DFT results

non-crystalline InGaZnO4, O atom (bonded to 2 In, 1 Ga and 1 Zn; 3.47 Å from the defect) at interstitial H (charge +1; as a hydroxyl; nearest metals Zn at 2.2 Å, Ga at 2.3 Å, In at 2.4 Å, In at 2.6 Å and Zn at 2.7 Å) | DFT-r2SCAN (remark: such values missed their lab check; a learned potential made the glass) | ¹⁷O quadrupolar coupling constant C_Q: -1.66 MHz | asymmetry parameter of the nuclear quadrupole interaction: 0.59
amorphous In-Ga-Zn oxide (In:Ga:Zn = 3:2:1), O atom (bonded to 2 Ga and 1 Zn; 2.88 Å from the defect) at an O vacancy holding one H (charge -1; as H on metal; the missing O was bonded to 3 In and 1 Ga; nearest metals Ga at 2.0 Å, In at 2.3 Å, In at 2.3 Å, In at 2.8 Å and Zn at 3.5 Å) | DFT-r2SCAN (remark: such values missed their lab check; a learned potential made the glass; it may ionize in a larger cell; metals trap two of the electrons, and in HSE06 such forms are almost never as stable as charge +1; includes a lasting rearrangement of the glass; the sign means little, as η is near 1) | ¹⁷O quadrupolar coupling constant C_Q: 3.52 MHz | asymmetry parameter of the nuclear quadrupole interaction: 0.90
amorphous In-Ga-Zn oxide (In:Ga:Zn = 1:4:1), O atom (bonded to 1 In and 2 Ga at 1.89 to 2.18 Å), defect-free, quenched sample 1 | LAK on r²SCAN geometries (remark: such values missed their lab check; a learned potential made the glass) | ¹⁷O quadrupolar coupling constant C_Q: 3.66 MHz
amorphous In-Ga-Zn oxide (In:Ga:Zn = 3:1:2), O atom (bonded to 1 In, 1 Ga and 2 Zn; 3.92 Å from the defect) at interstitial H (charge -1; as a hydroxyl; nearest metals Ga at 2.5 Å, In at 2.8 Å, Zn at 2.8 Å, Zn at 3.2 Å and Ga at 3.3 Å) | HSE06 on r²SCAN geometries (remark: such values missed their lab check; a learned potential made the glass; it may ionize in a larger cell; metals trap two of the electrons, and in HSE06 such forms are almost never as stable as charge +1) | ¹⁷O quadrupolar coupling constant C_Q: 1.87 MHz
non-crystalline In-Zn oxide of metal composition In:Zn = 1:3, O atom (bonded to 2 In and 2 Zn at 2.07 to 2.29 Å), quenched sample no. 3, free of defects | LAK on r²SCAN geometries (remark: such values missed their lab check; a learned potential made the glass) | ¹⁷O quadrupolar coupling constant C_Q: -2.18 MHz
non-crystalline Ga2O3, O atom (bonded to 3 Ga; to 4 Ga without the defect; 2.44 Å from the defect) at an O vacancy (charge +2; the missing O was bonded to 3 Ga; nearest metals Ga at 2.1 Å, Ga at 2.1 Å, Ga at 2.3 Å, Ga at 2.7 Å and Ga at 3.1 Å) | LAK on r²SCAN geometries (remark: such values missed their lab check; a learned potential made the glass) | ¹⁷O quadrupolar coupling constant C_Q: 3.63 MHz
amorphous Ga-Zn oxide (Ga:Zn = 2:1), O atom (bonded to 2 Ga and 1 Zn at 1.79 to 2.08 Å), defect-free, quenched sample 1 | DFT-r2SCAN (remark: such values missed their lab check; a learned potential made the glass; the sign means little, as η is near 1) | ¹⁷O quadrupolar coupling constant C_Q: -3.86 MHz | asymmetry parameter of the nuclear quadrupole interaction: 0.97
amorphous indium gallium zinc oxide with an atomic ratio of In:Ga:Zn = 2:1:3, O atom (bonded to 1 In, 1 Ga and 2 Zn; 3.75 Å from the defect) at interstitial H (charge +1; as a hydroxyl; nearest metals Zn at 2.5 Å, Zn at 2.5 Å, In at 2.7 Å, Zn at 2.7 Å and In at 3.0 Å) | HSE06 on r²SCAN geometries (remark: such values missed their lab check; a learned potential made the glass) | ¹⁷O quadrupolar coupling constant C_Q: 2.34 MHz